{"compound": "Cs2PdI2Br4", "space_group": "I4/mmm", "method": "r2SCAN+rVV10", "mass per unit volume [g/cc]": 4.99, "energy above the convex hull of competing phases [meV per atom]": 11, "cohesive energy of the solid [eV atom⁻¹]": 2.76}
{"compound": "Th2PtSi3", "space_group": "C2221", "method": "DFT (r2SCAN)", "mass per unit volume [g/cc]": 9.86, "energy above the convex hull of competing phases [meV per atom]": -38, "cohesive energy of the solid [eV atom⁻¹]": 6.31, "electronic density of states at the Fermi level N(EF) [per eV per atom]": 0.35}
{"compound": "dolomite-type BaTi(BO3)2", "space_group": "R-3", "method": "DFT (r2SCAN)", "mass per unit volume [g/cc]": 4.18, "energy above the convex hull of competing phases [meV per atom]": -15, "cohesive energy of the solid [eV atom⁻¹]": 6.64}
{"compound": "Pb3Re2O8F4", "space_group": "C2", "method": "r2SCAN+rVV10", "mass per unit volume [g/cc]": 7.33, "cohesive energy of the solid [eV atom⁻¹]": 5.03}
{"compound": "SrMnSn", "space_group": "P4/nmm", "method": "DFT (r2SCAN)", "mass per unit volume [g/cc]": 5.15, "energy above the convex hull of competing phases [meV per atom]": -13, "cohesive energy of the solid [eV atom⁻¹]": 3.30}
{"compound": "NaMoSi2O6", "space_group": "P-1", "method": "DFT (r2SCAN)", "mass per unit volume [g/cc]": 4.09, "energy above the convex hull of competing phases [meV per atom]": 8, "cohesive energy of the solid [eV atom⁻¹]": 5.91}
{"compound": "Li3Y3Sb4", "space_group": "I-43d", "method": "r2SCAN+rVV10", "mass per unit volume [g/cc]": 5.65, "energy above the convex hull of competing phases [meV per atom]": 282, "cohesive energy of the solid [eV atom⁻¹]": 3.77}
{"compound": "AcAlCl6", "space_group": "R3", "method": "r2SCAN+rVV10", "mass per unit volume [g/cc]": 3.80, "energy above the convex hull of competing phases [meV per atom]": 99, "cohesive energy of the solid [eV atom⁻¹]": 4.24}
{"compound": "Bi2CuCoO6", "space_group": "R3", "method": "r2SCAN+rVV10", "mass per unit volume [g/cc]": 9.33, "energy above the convex hull of competing phases [meV per atom]": 49, "cohesive energy of the solid [eV atom⁻¹]": 4.29, "electronic density of states at the Fermi level N(EF) [per eV per atom]": 0.06}
{"compound": "NH4WCl4", "space_group": "C2", "method": "r2SCAN+rVV10", "mass per unit volume [g/cc]": 3.67, "energy above the convex hull of competing phases [meV per atom]": 20, "cohesive energy of the solid [eV atom⁻¹]": 3.60}
{"compound": "Mn2OBr2", "space_group": "I-4m2", "method": "r2SCAN+U", "mass per unit volume [g/cc]": 4.07, "energy above the convex hull of competing phases [meV per atom]": 99}
{"compound": "Sr2HfGeO6", "space_group": "Fm-3m", "method": "DFT (r2SCAN)", "mass per unit volume [g/cc]": 7.04, "energy above the convex hull of competing phases [meV per atom]": 8, "cohesive energy of the solid [eV atom⁻¹]": 6.17}
{"compound": "NdAsS", "space_group": "Pnma", "method": "DFT-PBE", "mass per unit volume [g/cc]": 6.08, "energy above the convex hull of competing phases [meV per atom]": -90, "electronic density of states at the Fermi level N(EF) [per eV per atom]": 0.01}
{"compound": "CeNi4In", "space_group": "F-43m", "method": "DFT (r2SCAN)", "mass per unit volume [g/cc]": 9.33, "energy above the convex hull of competing phases [meV per atom]": -4, "cohesive energy of the solid [eV atom⁻¹]": 4.51, "electronic density of states at the Fermi level N(EF) [per eV per atom]": 1.10}
{"compound": "C3HS5Cl", "space_group": "P1", "method": "DFT (r2SCAN)", "mass per unit volume [g/cc]": 1.96, "energy above the convex hull of competing phases [meV per atom]": 249, "cohesive energy of the solid [eV atom⁻¹]": 3.99}
{"compound": "Lu2Os3Al", "space_group": "P63/mmc", "method": "DFT (r2SCAN)", "mass per unit volume [g/cc]": 15.10, "energy above the convex hull of competing phases [meV per atom]": -7, "cohesive energy of the solid [eV atom⁻¹]": 6.58, "electronic density of states at the Fermi level N(EF) [per eV per atom]": 0.93}
{"compound": "UPS", "space_group": "P4/nmm", "method": "DFT (r2SCAN)", "mass per unit volume [g/cc]": 8.33, "energy above the convex hull of competing phases [meV per atom]": -77, "cohesive energy of the solid [eV atom⁻¹]": 5.41, "electronic density of states at the Fermi level N(EF) [per eV per atom]": 0.46}
{"compound": "LiSmS2", "space_group": "R-3m", "method": "DFT (r2SCAN)", "mass per unit volume [g/cc]": 4.28, "energy above the convex hull of competing phases [meV per atom]": -11}
{"compound": "antiperovskite Ca3PbO", "space_group": "Pm-3m", "method": "DFT (r2SCAN)", "mass per unit volume [g/cc]": 5.04, "energy above the convex hull of competing phases [meV per atom]": -47, "cohesive energy of the solid [eV atom⁻¹]": 4.15}
{"compound": "IrAsP", "space_group": "P21/c", "method": "DFT (r2SCAN)", "mass per unit volume [g/cc]": 10.03, "energy above the convex hull of competing phases [meV per atom]": -25, "cohesive energy of the solid [eV atom⁻¹]": 5.17}
{"compound": "TiW2Cu", "space_group": "P4/nmm", "method": "DFT-PBE", "mass per unit volume [g/cc]": 13.12, "cohesive energy of the solid [eV atom⁻¹]": 6.51, "electronic density of states at the Fermi level N(EF) [per eV per atom]": 0.40}
{"compound": "Ca3SiN3", "space_group": "R-3", "method": "DFT (r2SCAN)", "mass per unit volume [g/cc]": 2.94, "energy above the convex hull of competing phases [meV per atom]": 4, "cohesive energy of the solid [eV atom⁻¹]": 4.87}
{"compound": "KBaP5", "space_group": "Imm2", "method": "r2SCAN+rVV10", "mass per unit volume [g/cc]": 2.72, "energy above the convex hull of competing phases [meV per atom]": 200, "cohesive energy of the solid [eV atom⁻¹]": 3.49, "electronic density of states at the Fermi level N(EF) [per eV per atom]": 0.43}
{"compound": "Tm3Sc4S8", "space_group": "P4/mmm", "method": "DFT-PBE", "mass per unit volume [g/cc]": 5.23, "energy above the convex hull of competing phases [meV per atom]": 58, "electronic density of states at the Fermi level N(EF) [per eV per atom]": 0.39}
{"compound": "bismuth sodium titanate", "space_group": "R3", "method": "DFT (r2SCAN)", "mass per unit volume [g/cc]": 5.99, "energy above the convex hull of competing phases [meV per atom]": 12, "cohesive energy of the solid [eV atom⁻¹]": 5.62, "measured": "Na0.5Bi0.5TiO3 (alloy, rhombohedral perovskite, R3c): density 6.01 g/cm³ (ceramic, X-ray density, powder XRD Rietveld)"}
{"compound": "BiCd2O2(AsO4)", "space_group": "Cmc21", "method": "DFT (r2SCAN)", "mass per unit volume [g/cc]": 7.09, "energy above the convex hull of competing phases [meV per atom]": -26, "cohesive energy of the solid [eV atom⁻¹]": 3.84}
{"compound": "RhIrO4", "space_group": "I41md", "method": "DFT (r2SCAN)", "mass per unit volume [g/cc]": 9.47, "cohesive energy of the solid [eV atom⁻¹]": 4.96, "electronic density of states at the Fermi level N(EF) [per eV per atom]": 0.508}
{"compound": "MnAg4", "space_group": "P-3m1", "method": "DFT-PBE", "mass per unit volume [g/cc]": 9.37, "energy above the convex hull of competing phases [meV per atom]": 132, "cohesive energy of the solid [eV atom⁻¹]": 2.67, "electronic density of states at the Fermi level N(EF) [per eV per atom]": 0.39}
{"compound": "V2OsB2", "space_group": "P4/mbm", "method": "DFT-PBE", "mass per unit volume [g/cc]": 10.27, "energy above the convex hull of competing phases [meV per atom]": 63, "cohesive energy of the solid [eV atom⁻¹]": 6.96, "electronic density of states at the Fermi level N(EF) [per eV per atom]": 0.71}
{"compound": "L12 Fe3Pt", "system": "non-spin-polarized", "method": "DFT-PBE", "mass per unit volume [g/cc]": 12.93, "cohesive energy of the solid [eV atom⁻¹]": 4.95, "electronic density of states at the Fermi level N(EF) [per eV per atom]": 1.64}
{"compound": "BaCaSi", "space_group": "Pnma", "method": "LAK", "mass per unit volume [g/cc]": 3.41, "energy above the convex hull of competing phases [meV per atom]": 8}
{"compound": "Rb2Ga4O7", "space_group": "P-31m", "method": "DFT (r2SCAN)", "mass per unit volume [g/cc]": 5.80, "cohesive energy of the solid [eV atom⁻¹]": 4.50}